DFT results

1. Mo₂Te₃Se (space group P3m1): hybrid DFT (HSE06) calculated smallest direct gap 1.13 eV, calculated band gap in the presence of spin-orbit coupling 0.94 eV
2. CoRhBi (space group I4̄m2): r2SCAN+rVV10 D_calc 11.12 g cm⁻³, cohesion energy 4.10 eV/atom, electronic density of states at the Fermi level N(EF) 0.937 per eV per atom